Calculated properties

PbTe3 (space group P4/nmm)
functional: GGA-PBEsol
K0: 50 GPa

Ag1 Se4 Zr2 (space group I41/amd), Li_Ag center, 1 of 4 replaced
functional: vdW-DF-C09
N(E) within ~0.4 eV of EF: 0.457 states/eV per atom

Ti3Sb (space group I4/mmm), Pb substituting for Sb, 1 in 9
functional: HSE06 hybrid DFT
remark: doubtful
substitution energy E_sub: 1.0 eV

Hf2 Pt1 Se6 Te2 V1 (space group Pm)
functional: r2SCAN+D3(BJ)
enthalpy of formation: -0.9 eV per atom

Ag1 Ca1 S3 Y1 (space group C2/m), Bi_S center (next to 4 Ag and 2 Y), 1 of 18 replaced
functional: r2SCAN meta-GGA
substitution energy E_sub: 2.9 eV

Bi1 Br2 Sb1 Sr4 (space group P21/m)
functional: r2SCAN meta-GGA
enthalpy of formation: -1.7 eV per atom

Ge1 O4 Sn1(001) surface (space group Pmmm), t_film = 9.8 Å
functional: r2SCAN meta-GGA
E_vac − E_VBM: 7.0 eV

Ca1 O4 Y2 (space group Cmcm), Sr_Y center, 1 of 8 replaced
functional: MACE-MPA-0+D3(BJ) (machine-learned potential)
substitution energy E_sub: 3.1 eV

SrRh2B2 (space group Fddd), O substituting for B, 1 in 12
functional: OFR2
N(E) within ~0.4 eV of EF: 0.286 states/eV per atom

Ge1 Si2 Ti5 (space group Ama2), Hf_Ti center (site 4 of 5), 1 of 20 replaced
functional: HSE06 hybrid DFT
N(E) within ~0.4 eV of EF: 0.407 states/eV per atom

TaRhCoZn (space group F-43m), neutral Zn vacancy, 32-atom cell, from the pure elements
functional: SevenNet-0 (machine-learned potential)
defect formation enthalpy ΔHf: 1.4 eV

C6 Nb2 Ta1 V3 (space group P-1), W_Nb center, 1 of 4 replaced
functional: GGA-PBEsol
substitution energy E_sub: 1.3 eV

Ga2 Mg1 Pd4 Sc1(10-10) surface (space group R-3m), t_film = 5.1 Å
functional: GGA-PBEsol
specific surface energy: 1.4 J m⁻²

B2 C1 S1(110) surface (space group I-42d), t_film = 8.8 Å
functional: HSE06 hybrid DFT
E_vac − E_VBM: 5.5 eV

Co1 Ir2 Pt1(11-20) surface (space group R3m), t_film = 4.0 Å
functional: r2SCAN meta-GGA
work function: 4.8 eV

Cu4 Pt3 (space group R3)
functional: EAM (force field)
volume per atom: 12 Å³/atom

Cd2 Hg3 S2 Te6 Zn3 (space group C2)
functional: GGA-PBEsol
enthalpy of formation: -0.3 eV per atom

Hf1 Si1 W1 (space group Pnma), Zn_Si center, 1 of 8 replaced
functional: N12
N(E) within ~0.4 eV of EF: 0.336 states/eV per atom

Ir4PtCu (space group Amm2)
functional: r2SCAN+SOC
volume per atom: 14 Å³/atom

2H-MoS2 (space group P63/mmc), Pt substituting for Mo, 1 in 8
functional: HSE06 hybrid DFT
remark: doubtful: it includes the strain energy of another functional's geometry
substitution energy E_sub: 4.8 eV

Ca4 Sr3 Zn1 (space group P4/mmm), neutral C_i center, supercell of 32 atoms
functional: r2SCAN meta-GGA
N(E) within ~0.4 eV of EF: 1.012 states/eV per atom

UB2 (space group P6/mmm)
functional: GGA-PBEsol
calculated Eg: 0.0 eV
experimental value: band gap = 0 eV (a metal, no gap)

Ga2Al2AsSb3 (space group Pmm2)
functional: GGA-PBEsol
calculated E_LUMO − E_HOMO: 0.188 eV

LaAgMo2O8 (space group I-4)
functional: r2SCAN+rVV10
enthalpy of formation: -2.4 eV per atom